Calculated properties

Formula  Symmetry  Case  Method  Remark  Surface energy [J m⁻²]
rhombohedral BiScS3(01-12) surface  R3c  -  r2SCAN  -  0.4
Re6C2N  Cmcm  (313) surface  r2SCAN  -  3.6
tetragonal Ag5Ga6O12(112) surface  I-4  -  r2SCAN  -  1.0
Hf15OsO32  P1  (20-1) surface  r2SCAN  may be polar  1.6
rhombohedral Ca4Ga6O12(O2)  R3m  (21-31) surface plane  r2SCAN  -  1.1
cubic Au3TaTe4(311) surface  P-43m  -  r2SCAN+rVV10  -  0.5
orthorhombic ScIr3Ga2(010) surface  Cmmm  -  r2SCAN  -  1.9
orthorhombic Zr3WC4(100) surface  Cmmm  -  r2SCAN  -  1.6
Al2WO6  P-31m  (11-20) surface  r2SCAN  -  1.5
α-NbO(PO4)  -  (001) surface plane  r2SCAN+rVV10  -  0.6
tetragonal TiNb3SiS4(210) surface  I4/mcm  -  r2SCAN  -  0.0
orthorhombic DyAl3C3(110) surface  Pbca  -  r2SCAN+rVV10  -  2.3
Ti4Au8N3  P-3m1  (0001) surface  r2SCAN  -  0.9
monoclinic Na5WSbSe8(021) surface  C2  -  r2SCAN  -  0.2
3R-InSe(11-20) surface  -  -  r2SCAN+rVV10  -  0.8
YCu2ScS4  P2/m  (10-2) surface  r2SCAN  -  0.5
monoclinic HgGaF5(110) surface  C2/c  -  r2SCAN+rVV10  -  0.5
tetragonal ScTa2N(001) surface  I4/mmm  -  r2SCAN  -  1.8
Mn5Ga12  Amm2  (111) surface  r2SCAN  -  0.9
Al2TeS2  I41md  (101) surface  r2SCAN+rVV10  may be polar  0.9
Pd2AlO6  Pbcn  (120) surface  r2SCAN  -  1.5
Li3SrCaPN4  P21  (101) surface  r2SCAN  -  0.9
CaLuAlO4  Pnma  (301) surface  r2SCAN  -  1.3
orthorhombic Mg3MnO4(021) surface  Cmmm  -  r2SCAN+U  -  1.0
tetragonal LaIrSi3(100) surface  I4mm  -  r2SCAN  -  1.3
orthorhombic ordered CdTe0.25Se0.75(122) surface  Pmm2  -  r2SCAN+rVV10  -  0.4
hexagonal HfTi2(10-11) surface  P6/mmm  -  r2SCAN  -  2.0
monoclinic Sc6Cu2O(011) surface  P21/c  -  r2SCAN+rVV10  -  1.7
tetragonal CdZn3Sn4N8(110) surface  P-4  -  r2SCAN+rVV10  -  1.8
orthorhombic TlAg31S16(100) surface  Imm2  -  r2SCAN  -  0.3
orthorhombic BaLaCuS3(100) surface  Pnma  -  r2SCAN  -  0.6
orthorhombic GeSiH2Cl2(102) surface  Pmmn  -  r2SCAN  -  0.0